First-principles data

With SevenNet-0 (machine-learned potential), we obtain for BaSrRuSnO6 in I-4 (remark: doubtful: the cell and its end members may not have kept one structure) a ΔH_mix relative to Sr2RuSnO6 (I4/m) and Ba2RuSnO6 (I4/m) of 9.776 meV/atom.